* ScPdAuZn [F-43m]: DFT-LDA density of states N(E) averaged over approximately EF ± 0.2 eV 0.480 states/eV per atom, mean magnitude of the group velocity on the Fermi surface 6.919 10⁵ m/s
* Sn3Ge8Si [P3m1]: optB88-vdW mean atomic volume 26.9 Å³/atom
* BeZnSnSiP4 [I-4]: MGGAC electron band mass 0.33 m0
* Sr4As2N [I4/mmm], on the lattice of Sr4Au2N: HISS computed bandgap energy 0.00 eV